DFT results

Ta2CuAl intermetallic (I4/mmm, tetragonal) was studied in HSE, where its C13 equals 134.8 GPa, its C33 equals 219.0 GPa, its C44 equals 136.5 GPa and its Hill-averaged Poisson ratio equals 0.314.